Simulation summary

Compound  Symmetry  Theory  Remark  Energy of formation [eV/atom]
Y2Ag2TeS3  Cm  PET-OMat-S (machine-learned potential)  -  -1.23
tetragonal NbVO<sub>5</sub>  P4/nmm, no. 129  LDA  doubtful: it includes the strain energy of another functional's geometry  -2.83
BaCa3Se4  Imma  SOGGA  -  -1.93
monoclinic Hf<sub>4</sub>NO  P2<sub>1</sub>/c, no. 14  mBEEF  doubtful: it includes the strain energy of another functional's geometry  -1.56